First-principles data

NbAlBi (Cc)
functional: PET-OMat-S (machine-learned potential)
min. optical phonon freq. at Γ (imag. as negative): 44.76 cm-1

sphalerite ZnTe, +1.2% biaxial strain in the (001) plane
functional: revPBE+D3(BJ)
min. optical phonon freq. at Γ (imag. as negative): 186.7 cm-1